Computed values

Within MS1, monoclinic Rb₂Al₂AsP (space group P2/m, No. 10) (periodic 1/1 multilayer) is found to have a hole effective mass mh* harmonically averaged over directions of 0.521 m_0.